DFT results

HSE06 + spin-orbit coupling predicts that conduction-band electrons in Be2GeSiAs4 [I-4, tetragonal] has a highest power factor normalised by the relaxation time at 300 K with a Seebeck coefficient of magnitude no less than 100 microvolts per K of 2.2 ×10¹⁰ W/(m K² s) and a highest power factor normalised by the relaxation time at 600 K with a Seebeck coefficient of magnitude no less than 100 microvolts per K of 6.9 ×10¹⁰ W/(m K² s).

HSE06 + spin-orbit coupling gives positive charge carriers (holes) in KAlAs2O7 [P-1, triclinic] (remark: The holes are so heavy that they may hop rather than move in bands, which the calculation assumes) a highest power factor normalised by the relaxation time at 300 K of 7.8 ×10¹⁰ W/(m K² s), a highest power factor normalised by the relaxation time at 600 K of 9.3 ×10¹⁰ W/(m K² s) and a highest power factor normalised by the relaxation time at 900 K of 9.6 ×10¹⁰ W/(m K² s).

HSE06 + spin-orbit coupling gives holes in Ba2CuO2Br [R-3m] (remark: The holes are so heavy that they may hop rather than move in bands, which the calculation assumes) a highest power factor normalised by the relaxation time at 300 K of 15 ×10¹⁰ W/(m K² s), a highest power factor normalised by the relaxation time at 600 K of 19 ×10¹⁰ W/(m K² s) and a highest power factor normalised by the relaxation time at 900 K of 19 ×10¹⁰ W/(m K² s).

r2SCAN + spin-orbit coupling gives holes in B2AsP [I-42d] a highest power factor normalised by the relaxation time at 300 K with a Seebeck coefficient of magnitude no less than 100 microvolts per K of 11 ×10¹⁰ W/(m K² s).

r2SCAN + spin-orbit coupling predicts that electrons in Mg4B6O12S [I-43m] has a highest power factor normalised by the relaxation time at 300 K of 2.9 ×10¹⁰ W/(m K² s), a highest power factor normalised by the relaxation time at 600 K of 8.0 ×10¹⁰ W/(m K² s) and a highest power factor normalised by the relaxation time at 900 K of 14 ×10¹⁰ W/(m K² s).

r2SCAN + spin-orbit coupling gives positive charge carriers (holes) in magnesium orthosilicate [Fd-3m, cubic] a highest power factor normalised by the relaxation time at 300 K of 40 ×10¹⁰ W/(m K² s), a highest power factor normalised by the relaxation time at 600 K of 50 ×10¹⁰ W/(m K² s) and a highest power factor normalised by the relaxation time at 900 K of 53 ×10¹⁰ W/(m K² s).

HSE06 + spin-orbit coupling predicts that positive charge carriers (holes) in Ruddlesden-Popper Ba2ZrS4 has a highest power factor normalised by the relaxation time at 300 K with a Seebeck coefficient of magnitude no less than 100 microvolts per K of 15 ×10¹⁰ W/(m K² s).

HSE06 + spin-orbit coupling gives positive charge carriers (holes) in Ca6HfS8 [Fm-3m, cubic] a highest power factor normalised by the relaxation time at 300 K of 8.4 ×10¹⁰ W/(m K² s), a highest power factor normalised by the relaxation time at 600 K of 25 ×10¹⁰ W/(m K² s) and a highest power factor normalised by the relaxation time at 900 K of 36 ×10¹⁰ W/(m K² s).

r2SCAN + spin-orbit coupling predicts that positive charge carriers (holes) in cubic boron phosphide has a highest power factor normalised by the relaxation time at 300 K of 15 ×10¹⁰ W/(m K² s), a highest power factor normalised by the relaxation time at 600 K of 41 ×10¹⁰ W/(m K² s) and a highest power factor normalised by the relaxation time at 900 K of 73 ×10¹⁰ W/(m K² s).

r2SCAN + spin-orbit coupling predicts that conduction-band electrons in scandium(III) selenide [Fddd, orthorhombic] (remark: The undoped crystal's own electrons and holes change the coefficient by 10 μV/K or more up to 10¹⁸ per cm³ at 900 K, and the second set's often at heavier doping and lower temperature too. Those values hang on the gap, and on giving electrons and holes the same relaxation time. r2SCAN usually makes a gap too narrow. HSE06 gives these bands a gap of 1.30 eV) has a highest power factor normalised by the relaxation time at 300 K of 12 ×10¹⁰ W/(m K² s), a highest power factor normalised by the relaxation time at 600 K of 30 ×10¹⁰ W/(m K² s) and a highest power factor normalised by the relaxation time at 900 K of 46 ×10¹⁰ W/(m K² s).

HSE06 + spin-orbit coupling gives holes in Zn(N3)2 [P21/c] a highest power factor normalised by the relaxation time at 300 K of 7.7 ×10¹⁰ W/(m K² s), a highest power factor normalised by the relaxation time at 600 K of 12 ×10¹⁰ W/(m K² s) and a highest power factor normalised by the relaxation time at 900 K of 16 ×10¹⁰ W/(m K² s).

r2SCAN + spin-orbit coupling gives holes in γ-Ca2SiO4 [Pnma] a highest power factor normalised by the relaxation time at 300 K of 10 ×10¹⁰ W/(m K² s), a highest power factor normalised by the relaxation time at 600 K of 15 ×10¹⁰ W/(m K² s) and a highest power factor normalised by the relaxation time at 900 K of 17 ×10¹⁰ W/(m K² s).